DFT results

At the DFT-r2SCAN level, the (001) facet of beta-SrUO4 shows a surface energy of 0.92 J/m2.

According to r2SCAN+rVV10, KSr2Mg2S2F5 in I4/mmm has a formation energy of -3.26 eV/atom.